First-principles data

According to r²SCAN+rVV10, In2AlSb3 (space group I-4m2) has an energy separation between the two highest valence bands of 0.00 eV.

At the DFT-r2SCAN level, UNa<sub>2</sub>O<sub>4</sub> (space group #56) shows an electron effective mass m<sub>n</sub>* (density of states) of 19 m₀, a 300 K effective density of conduction-band states N<sub>C</sub> of 2.1e+21 cm⁻³, an energy offset of the second conduction band from the first of 0.00 eV, a m<sub>h</sub> of 4.7 m₀, a m<sub>h</sub>* (DOS) of 6.3 m₀ and an effective density of states at the valence band edge at 300 K of 4e+20 cm⁻³.

According to DFT-r2SCAN, RhLaAsN (space group #129) has a worst-axis ρ<sub>0λ</sub> of 43.4 ×10⁻¹⁶ Ω m² and a transport spin polarisation of 16 %.

At the r²SCAN+rVV10 level, Li<sub>2</sub>KAsBr<sub>6</sub> (space group #148) shows an energy above the hull (EAH) of 33 meV per atom, a cohesive energy of 2.87 eV atom⁻¹ and a ρ<sub>calc</sub> of 3.38 g/cm^3.

According to r²SCAN+rVV10, Pt<sub>2</sub>LaBaSb<sub>2</sub> (space group #164) has a K<sub>0</sub> of 80 GPa.

At the DFT-r2SCAN level, Fe<sub>2</sub>WV (space group #123) shows a N_3d(E<sub>F</sub>) of V in states/(eV·V atom) of 0.80, a N_5d(E<sub>F</sub>) of W in states/(eV·W atom) of 0.82 and a N_3d(E<sub>F</sub>) of Fe in states/(eV·Fe atom) of 0.61.

According to r²SCAN+rVV10, Sr2SnTe2S2 (space group P21/m) has an EFG V<sub>zz</sub> (Sn) of 5.28 ×10²¹ V/m², an asymmetry parameter η of the Sn EFG tensor of 0.36, an EFG V<sub>zz</sub> (S) of 10.7 ×10²¹ V/m², an asymmetry parameter η of the S EFG tensor of 0.18, an abs(C<sub>Q</sub>) for S of 18.0 MHz and a S NQR frequency ν<sub>NQR</sub> (highest line) of 9.02 MHz.

At the DFT-r2SCAN level, NbRuPtZn (space group I-4m2) shows a 4d-projected electron count per Nb site in the occupied bands of 4.2, a centroid of the occupied Nb 4d PDOS (E<sub>F</sub> = 0) of -3.18 eV, a 4d-projected electron count per Ru site in the occupied bands of 7.5, a centroid of the occupied Ru 4d PDOS (E<sub>F</sub> = 0) of -2.32 eV, a 5d-projected electron count per Pt site in the occupied bands of 8.9 and a centroid of the occupied Pt 5d PDOS (E<sub>F</sub> = 0) of -4.18 eV.